First-principles data

## low-density non-crystalline InGaZnO4 (mass density 5.53 g/cm³), O atom (neighbours In at 2.07 Å (which has 5 O), In at 2.13 Å (6 O), In at 2.18 Å (6 O); 2.93 Å from the defect) at an O vacancy (charge +1; the missing O was bonded to 3 In and 1 Ga; nearest metals Ga at 1.8 Å, In at 2.3 Å, In at 2.5 Å, In at 2.7 Å and Ga at 3.3 Å)
HSE06 on r2SCAN geometries results
remark: a learned potential made the glass; this form is never the stable one in HSE06
s-projected atomic spin population (PAW sphere): 0.008 electrons
p-electron spin moment of the atom within its PAW sphere: 0.048 electrons